Task: estimate the r2SCAN meta-GGA result for Au-197 Mossbauer data on AuRhSe<sub>4</sub> (C2/m).
Answer: quadrupole splitting (Au) -4.51 mm/s, field gradient Vzz (Au) -42.5 ×10²¹ V/m² and field gradient's asymmetry (Au) 0.04

Task: estimate the HSE06 hybrid DFT result for the chlorine–hafnium complex (Cl<sub>O</sub>–Hf<sub>Al</sub>) in corundum (Al<sub>2</sub>O<sub>3</sub>).
Answer: binding energy (positive if they attract) (Cl_O(+1) + Hf_Al(+1) → Cl_O–Hf_Al(+2)) -0.47 eV and binding energy (positive if they attract) (Cl_O(+1) + Hf_Al(0) → Cl_O–Hf_Al(+1)) 0.29 eV

Task: estimate the r2SCAN+rVV10 result for Tl<sub>2</sub>CdGeTe<sub>4</sub> (I-42m).
Answer: vibrational free energy (100 K) 3 meV/atom

Task: estimate the r2SCAN with HSE06 band edges result for a substitutional nitrogen impurity at the oxygen site in wollastonite (CaSiO<sub>3</sub>) (P-1) (Wyckoff 2i, x = 0.27, y = 0.32, z = 0.28, growth conditions giving the defect its lowest formation energy).
Answer: formation energy with Fermi level at valence band top (charge +2) 0.34 eV

Task: estimate the r2SCAN+rVV10 result for a neutral vacancy on the hydrogen sublattice in C<sub>2</sub>H<sub>10</sub>Ce<sub>2</sub>F<sub>10</sub>N<sub>2</sub> (C2/c) (8f site at (0.06, 0.02, 0.64), H-rich conditions).
Answer: unrelaxed formation energy 2.56 eV

Task: estimate the r2SCAN meta-GGA result for the 189Os Mössbauer spectrum of Gd2RuOsP2O2 (P-4m2).
Answer: quadrupole coupling (Os) 16.31 mm/s, field gradient Vzz (Os) 22.9 ×10²¹ V/m² and field gradient's asymmetry (Os) 0.00

Task: estimate the r2SCAN + spin-orbit coupling result for Hf<sub>6</sub>MnCo<sub>5</sub> (Cmmm).
Answer: magnetic anisotropy constant 0.76 MJ/m³, magnetic anisotropy energy 0.18 meV per magnetic atom, magnetic anisotropy field 7.3 T, magnetic hardness parameter 3.73 and bound on the energy product 14 kJ/m³

Task: estimate the r2SCAN meta-GGA result for Zr<sub>7</sub>Ir<sub>3</sub> (P6<sub>3</sub>mc).
Answer: field gradient Vzz (Ir) 41.0 ×10²¹ V/m², field gradient's asymmetry (Ir) 0.25, quadrupole coupling size (Ir) 810 MHz and highest NQR line (Ir) 409 MHz

Task: estimate the r2SCAN+rVV10 result for Os-189 Mossbauer data on OsCl<sub>4</sub>F<sub>2</sub> (P-1).
Answer: quadrupole coupling (Os) 3.11 mm/s, field gradient Vzz (Os) 4.37 ×10²¹ V/m² and field gradient's asymmetry (Os) 0.35

Q: What does r2SCAN meta-GGA give for V<sub>7</sub>Si (I4/mmm)?
A: The resistivity times mean free path along worst axis is 13.0 ×10⁻¹⁶ Ω m².

Q: What does r2SCAN meta-GGA give for Ba<sub>2</sub>Cu<sub>2</sub>ThS<sub>5</sub> (C2/m)?
A: The hole polaron mass is 1.7 m_e.

Q: What does r2SCAN meta-GGA give for Zr<sub>4</sub>MnZn<sub>3</sub> (P4/mmm)?
A: The mean field temperature is 1390 K and the Curie Weiss temperature is 1380 K.

Q: What does HSE06 + spin-orbit coupling give for Ca<sub>3</sub>BN<sub>3</sub> (P4/mmm)?
A: The undoped carriers of each sign (600 K) is 1.9e+14 per cm³.

Q: What does r2SCAN + spin-orbit coupling give for TiCo<sub>4</sub>Ga<sub>3</sub> (I4/mmm)?
A: The magnetic anisotropy constant is -0.25 MJ/m³ and the magnetic anisotropy energy is -0.038 meV per magnetic atom.

When MgCu2 (Fd-3m) is measured, the Debye temperature is 332 K (C15).
Q: What does BEEF-vdW give for C15 MgCu<sub>2</sub>?
A: The longitudinal speed of sound is 4.81 km/s, the transverse speed of sound is 2.48 km/s and the Debye temperature is 334 K.

Q: What does r2SCAN shifted to the HSE06 gap give for Y(SeO<sub>3</sub>)<sub>2</sub> (P2<sub>1</sub>/c)?
A: The refractive index at 589 nm is 1.33.